DFT results

- F6IrRb2 (space group P-3m1, no. 164), neutral point defect Ir_i, periodic cell with 27 atoms: PBE (remark: doubtful) density of electronic states g(E) within roughly 0.4 eV on either side of the Fermi level 0.330 states/eV per atom, spin polarization near the Fermi level -52.21 %
- C2TaTi (space group R-3m, no. 166), point defect P_C, on 1 of 14 sublattice sites: PBE density of electronic states g(E) within roughly 0.4 eV on either side of the Fermi level 0.310 states/eV per atom